Simulation summary

amorphous InGaZnO4 of low density (5.24 g/cm³), O atom (bonded to 2 Ga and 1 Zn; 2.83 Å from the defect) at an O vacancy holding one H (charge +1; as H on metal; the missing O was bonded to 1 Ga and 2 Zn; nearest metals Ga at 1.9 Å, Zn at 2.1 Å, Zn at 2.2 Å, Zn at 3.0 Å and Ga at 3.0 Å) / LAK on r²SCAN geometries (remark: such values missed their lab check; a learned potential made the glass; includes a lasting rearrangement of the glass) / ¹⁷O quadrupolar coupling constant C_Q: 5.21 MHz
bond scission in Mo(HBr)(NH)* to give Mo(NH)* and HBr* on a β-Mo2N(001) slab terminated by Mo and N atoms / rev-vdW-DF2 (remark: this method puts whole depositions too far uphill; the program warned about an electronic state) / reaction energy at infinite separation of the adsorbed species: 0.18 eV
hydroxylated α-Al2O3(0001), with 15.3 bridging OH per nm², reaction O-H* + O-Hf(NEtMe)3* → (O)2Hf(NEtMe)2* + HNEtMe (later ligand exchange; following O-H* + Hf(NEtMe)4 → O-Hf(NEtMe)3* + HNEtMe; the grafted Hf is bonded to one O and two OH of the surface), 1.37 nm² cell / r²SCAN+rVV10 / Bader net atomic charge on the reacting Hf atom, transition state: 2.59 e / Bader net atomic charge on the reacting N atom, transition state: -1.22 e
diamond cubic Si (space group Fd-3m), substitutional Cr impurity, charge -1, spin 3/2, about C3v symmetry, nucleus: Cr with 4 Si at 2.43 Å, part of the defect and with the most spin / PBEsol on HSE06 geometries (remark: not checked against measurements) / eQV_zz/h at the ⁵³Cr nucleus: 16.7 MHz
polar orthorhombic (Pca21) HfO2 with Sc on 12.5% of the cation sites and compensating vacancies on 3.12% of the O sites, (001) film at +2% biaxial strain, one quasi-random Hf28Sc4O62 cell / r²SCAN+rVV10 / average dynamical charge of Sc, Born (transverse): 3.92 e / average dynamical charge of Hf, Born (transverse): 5.14 e / average dynamical charge of O, Born (transverse): -2.57 e
hydrogen-terminated 4H-SiC(0001) with one Si-H bond per top-layer Si atom, etch step (*C)3SiH + F2(g) → (*C)2SiHF + *CF (F2 breaking the Si-C back bond), 0.98 nm² cell / r²SCAN+rVV10 (remark: a ligand bridges two atoms, which the equation doesn't show; on the hexagonally stacked one of this polytype's two terraces) / zero-point energy difference, product minus isolated reactants: 0.10 eV
[Cu(C2H7NO)(H2O)2]⁺ dissolved in water, T-shaped, singlet, ligand bound by 1 amine N, protonated at alcohol O; ligand, in any protonation state: ethanolamine / ωB97M-V/SMD//B3LYP-D4 with no outer waters / ε_HOMO: -8.796 eV / ε_LUMO (orbital may be diffuse): 0.581 eV / gas-to-solution transfer energy (continuum solvent model): -267.5 kJ mol⁻¹ / dipole moment about the center of mass: 5.29 D
substitutional oxygen on the chlorine sublattice of an unsupported β-ZrNCl monolayer / rev-vdW-DF2 (remark: a carrier spreads over the cell; one charge is never the lowest in HSE06 (negative U); such values missed their lab check) / (+1/0) thermodynamic transition level above the valence band edge: 0.13 eV / donor ionization energy (+1/0): 1.79 eV / ε(+1/0) − E_vac: -6.75 eV / acceptor ionization energy (0/-1): 0.30 eV / (0/-1) thermodynamic transition level below the conduction band edge: 1.61 eV / ε(0/-1) − E_vac: -6.58 eV
amorphous In-Ga-Zn-O (In:Ga:Zn = 1:1:2), 36 Zn atoms, defect-free, quenched sample 2 / DFT-r2SCAN (remark: not checked against measurements; a learned potential made the glass) / standard deviation of the initial-state Zn 1s core-level shift across atoms: 0.33 eV / most negative Zn 1s core-level binding-energy shift from the average (initial-state approximation): -0.53 eV / maximum initial-state Zn 1s binding-energy shift relative to the mean over these atoms: 0.79 eV
the gas-phase dissociative ionization e⁻ + AlH(NMe3) → Al(NMe3) + H⁺ + 2 e⁻ / r²SCAN-D4//ωB97X-D3(BJ) (remark: not checked against measurements) / thermochemical threshold at 0 K: 16.60 eV
surface decomposition of HCHO* to HCO* + H* on the Al termination of Al3Ti(110) / optB88-vdW//rev-vdW-DF2 (remark: not checked against measurements) / reaction energy at infinite separation of the adsorbed species: 0.53 eV
dried a-SiO2 with strained, exposed Si sites and 1.4 free OH/nm², reaction O-H* + GeCl4 → O-GeCl3* + HCl, 1.45 nm² cell / r²SCAN+rVV10 (remark: one patch of a glass that a learned potential made; the slab has a lower form) / H–Cl separation at the saddle point for the bond that forms: 1.61 Å / Ge–O separation at the saddle point for the bond that forms: 1.88 Å / dTS(O–H) of the bond cleaved in the reaction: 1.14 Å / dTS(Ge–Cl) of the bond cleaved in the reaction: 2.65 Å / lower bound on ν_imag of the transition state: 340 1/cm
wurtzite AlN (space group P63mc), Cd on Al's site, net spin 2 μB at charge +1 and 1 μB at charge 0 / HISS + one-dimensional multiphonon theory with HSE06 coupling (remark: from an extrapolated curve; other routes probably dominate; such values missed their lab check badly, and real capture can be far faster) / hole capture cross section by direct multiphonon emission at room temperature for the defect in charge state 0: 1.8e-17 cm²
monoanion [Cu(CH2N5)2]⁻ in water solution, linear, singlet, ligand bound by 2 ring N; ligand, in any protonation state: 5-aminotetrazolate / ωB97M-V/SMD//B3LYP-D4 with no outer waters / ligand ring N–Cu Wiberg bond order: 0.29
cubic RuAl (space group Pm-3m), substitutional Li on the Al site / DFT-r2SCAN (remark: not checked against measurements) / dissolution energy of Li with elemental bulk Li and Al as reference states: 2.72 eV
amorphous Ga-Zn oxide (Ga:Zn = 1:1), O atom (bonded to 3 Zn; 3.20 Å from the defect) at an O vacancy (charge 0; the missing O was bonded to 1 Ga and 3 Zn; nearest metals Zn at 1.5 Å, Ga at 1.7 Å, Zn at 1.8 Å, Zn at 2.5 Å and Ga at 3.3 Å) / DFT-r2SCAN (remark: such values missed their lab check; a learned potential made the glass) / ¹⁷O quadrupolar coupling constant C_Q: 4.51 MHz / quadrupole asymmetry parameter η: 0.32
cubic Sc2O3 (space group Ia-3), Li migration by the interstitial mechanism, path: the lowest for long-range travel, charge +1 / DFT-r2SCAN (remark: not checked against measurements) / migration energy barrier: 0.53 eV
Bi4I (space group C2/m), r2SCAN structure, axes b < c < a / DFT-PBEsol (remark: without dispersion, so weakly bound layers or chains may lie too far apart) / resistivity times electron mean free path (same λ for all states, from the directional mean of the conductivity): 56.9 ×10⁻¹⁶ Ω m²
clean Ge(001)-2×1, reaction SiH4(g) → SiH3* + H* (dissociative adsorption) at the two atoms of one dimer (bare Ge and bare Ge), 2.56 nm² cell / RPBE//r²SCAN+rVV10 (remark: not checked against measurements) / adsorption energy prior to reaction, negative for binding: 0.21 eV / E(product) − E(separated reactants): -0.83 eV
amorphous In-Ga-Zn-O (In:Ga:Zn = 3:1:2), O atom (bonded to 2 In and 1 Ga at 1.83 to 2.15 Å), defect-free, quenched sample 4 / HSE06 on r²SCAN geometries (remark: such values missed their lab check; a learned potential made the glass) / ¹⁷O quadrupolar coupling constant C_Q: 5.80 MHz
W (space group Im-3m), Si on W's site at the top of the slip by 1/2[11-1] on (112) / RPBE on r²SCAN geometries (remark: not checked against measurements) / E_seg at the site nearest the fault plane, negative for binding: -1.116 eV
reaction Ta(Cp)* → Ta(cyclo[CCHCHCHCH])* + H* on N-terminated ε-TaN(10-11) / harmonic transition-state theory on RPBE//rev-vdW-DF2 / lg(k_fwd/s⁻¹) at 200 °C: 5.7 / lg(k_fwd/s⁻¹) at 300 °C: 6.9 / lg(k_fwd/s⁻¹) at 400 °C: 7.7 / log10 kb (s⁻¹ per site, unit coverages) at 300 °C: 5.2
wurtzite GaN (space group P63mc), vacancy of Ga, charge -1, spin 1, about Cs symmetry, nucleus: N with 3 Ga at 1.92 to 1.93 Å, with the most spin, mean of 2 alike / PBEsol on HSE06 geometries / a_iso(¹⁴N): 12.1 MHz / dipolar hyperfine coupling T of ¹⁴N (A∥ = A_iso + 2T): 14.4 MHz / quadrupolar coupling constant CQ for nitrogen-14: 2.33 MHz / Voronoi atomic spin population ρ: 0.638 electrons
[Co(C7H6N2)(H2O)5]²⁺ complex in water, octahedral, quartet, ligand bound by 1 ring N, protonated at ring N; ligand, in any protonation state: benzimidazole / ωB97M-V/SMD//B3LYP-D4 with no outer waters / ligand ring N–Co Wiberg bond order: 0.23 / min. Co–O(aqua) Wiberg bond order (WBO): 0.15 / max Wiberg BO for Co–aqua bonds: 0.16
bond-breaking step CH3CH2OH* → CH3CH2O* + H* on fluorine-precovered molybdenum (110), 10.7 F nm⁻², 1.12 nm² cell / harmonic transition-state theory on rev-vdW-DF2 (remark: this method missed its lab check on clean surfaces' barriers; the layer has a lower arrangement that the search missed; the barrier may be too high, as the path starts above the reactants' lowest state) / lg(k_fwd/s⁻¹) at 200 °C: 6.5 / lg(k_fwd/s⁻¹) at 300 °C: 7.7 / lg(k_fwd/s⁻¹) at 400 °C: 8.6 / log10 kb (s⁻¹ per site, unit coverages) at 300 °C: -2.3
regular C-C bond near the interface of SiO2 with the (0001) and (000-1) faces of 4H-SiC (model 4), 1.1 Å into the 4H-SiC from interface 1, the Si face, (0001), of 4H-SiC against SiO2, total charge 0, reaction: C-C + HCl → C-Cl + H-C / RPBE (remark: one path at one site in one model; not checked against measurements) / ΔEIS vs. neutral site + HCl(g): 1.94 eV / energy of the transition state with respect to the neutral site plus free HCl: 6.30 eV
cubic CoSi2 (space group Fm-3m), substitutional Mg on the Si site / LAK + defect scattering theory (remark: not checked against measurements) / Δρ0/c in the dilute limit: 8.00 μΩ cm per at.%
freestanding (101)-oriented HfO2 thin film 12 cation layers thick, cut from the ferroelectric orthorhombic Pca2_1 phase, polar axis c, with 1 × (F⁻ added on the positive face and O replaced by F on the negative face) per 36 Å² cell / r²SCAN+rVV10 (remark: not checked against measurements) / cation layer 1 effective coordination number (layers numbered from the +P face): 5.2 / cation layer 2 effective coordination number (layers numbered from the +P face): 6.7 / cation layer 3 effective coordination number (layers numbered from the +P face): 6.8 / cation layer 4 effective coordination number (layers numbered from the +P face): 6.7 / cation layer 5 effective coordination number (layers numbered from the +P face): 6.8 / cation layer 6 effective coordination number (layers numbered from the +P face): 6.8
aqueous-phase reaction of OH⁻ with SiH2F-SiH3 (Si cluster model) that breaks the Si-Si bond, 3 further explicit waters, etchant at 1 mol/L, associative path / ωB97M-V/C-PCM//B3LYP-D4 (remark: this method missed its lab check; in ωB97M-V/SMD it lies below a neighboring minimum, so is no barrier from that side) / Gibbs free energy of TS3 (H transfer) relative to the separated reactants at 25 °C: -17.9 kJ mol⁻¹
F on O's site in amorphous Ga-Zn oxide (Ga:Zn = 1:2), at an O site originally bonded to Ga at 1.85 Å, Zn at 1.97 Å, Zn at 2.02 Å, Zn at 2.12 Å, Fermi level at the conduction band minimum, against ½F2 and ½O2 / DFT-HSE06 (remark: a learned potential made the glass; not checked against measurements; one site in one model) / energy of formation for charge state +1: -0.64 eV / energy of formation for charge state -1: -0.26 eV
amorphous In-Ga-Zn oxide (In:Ga:Zn = 4:2:3), O atom (neighbours Zn at 1.89 Å (which has 4 O), Zn at 1.96 Å (4 O), In at 2.05 Å (4 O), In at 2.62 Å (6 O); 1.84 Å from the defect) at an O vacancy (charge +2; the missing O was bonded to 2 In, 1 Ga and 1 Zn; nearest metals Zn at 2.0 Å, In at 2.2 Å, Ga at 2.3 Å, In at 2.6 Å and Zn at 3.1 Å) / HSE06 ΔSCF on r²SCAN geometries (remark: not checked against measurements; a learned potential made the glass; without the cell's charged background, about 0.2 eV higher per unit of positive charge) / O 1s chemical shift in binding energy, referenced to the average of all O sites in the defect-free film: 0.58 eV
hexagonal Ru (space group P63/mmc), substitutional Mo impurity / DFT-r2SCAN / net Bader charge of molybdenum: 0.85 e / atomic magnetic moment of molybdenum: 0.0 μ_B / V_rel: 1.9 Å3 / minimum Mo-Ru distance: 2.65 Å